DFT results

Calculations on a neutral Ag vacancy in CaAg2Zn2 [I4/mmm] (25-atom cell, from the pure elements) with hybrid DFT (HSE06) (remark: doubtful: it includes the strain energy of another functional's geometry) yield a defect formation energy of 0.4 eV. With r2SCAN+SOC, we obtain for a neutral Hf vacancy (next to 6 Hf, 3 Nb and 3 Ti) in Hf2Ti3Nb3C4 [P3m1] (48-atom cell, from the pure elements) (remark: doubtful: it includes the strain energy of another functional's geometry) a defect formation energy of 2.5 eV. Calculations on a neutral Sc antisite on the Rh site (site 1 of 3) in Rh4ScLa2P3 [P-4m2] (30-atom cell, from the pure elements) with DFT-PBEsol yield a defect formation energy of 0.2 eV. With AM05, we obtain for a neutral Co antisite on the Sc site in Co6Sc2B [Fm-3m] (36-atom cell, from the pure elements) (remark: doubtful: it includes the strain energy of another functional's geometry) a defect formation energy of 1.6 eV.